Compound & Symmetry & Case & Functional & Density of states within about 0.4 eV of the Fermi level [states/eV per atom] \\
\hline
Al$_{3}$AuSc$_{2}$ & R-3m, no. 166 & neutral interstitial C (C$_\text{i}$), 24-atom supercell & rev-vdW-DF2 & 0.594 \\